{"formula": "Sr3Co2O6", "sg": "#167", "xc": "DFT-HSE06", "calculated band gap [eV]": 2.7}
{"formula": "CsCl-type SmCd", "sg": "#221", "xc": "DFT-r2SCAN", "D_calc [g/cc]": 8.00, "decomposition energy ΔEd (compound minus competing phases) [meV atom⁻¹]": -36, "total DOS at the Fermi energy [per eV per atom]": 0.95}
{"formula": "MnFeCo2 (112) surface", "sg": "#123", "xc": "DFT-r2SCAN", "surface energy [J/m2]": 2.7}
{"formula": "cubic Na2WO4", "xc": "derived from the RPA on the volume (on PBEsol's orbitals)", "RPA mass density [g/cc]": 5.19}
{"formula": "B1 ZrN", "xc": "DFT-r2SCAN", "D_calc [g/cc]": 7.25, "decomposition energy ΔEd (compound minus competing phases) [meV atom⁻¹]": 16, "cohesive energy (E_coh) [eV/atom]": 7.17, "total DOS at the Fermi energy [per eV per atom]": 0.32, "expt.": "density 7.32 g/cm³ (theoretical density), cohesive energy 7.25 eV per atom (NaCl type)"}
{"formula": "KLiTiF6", "sg": "#149", "xc": "DFT-r2SCAN", "mean atomic volume [Å³/atom]": 15}
{"formula": "V2FeSi", "sg": "#40", "xc": "DFT-r2SCAN", "D_calc [g/cc]": 6.40, "decomposition energy ΔEd (compound minus competing phases) [meV atom⁻¹]": 49, "total DOS at the Fermi energy [per eV per atom]": 0.67}
{"formula": "D88 Ti5Si3 (10-11) surface", "xc": "DFT-r2SCAN", "surface energy [J/m2]": 2.4}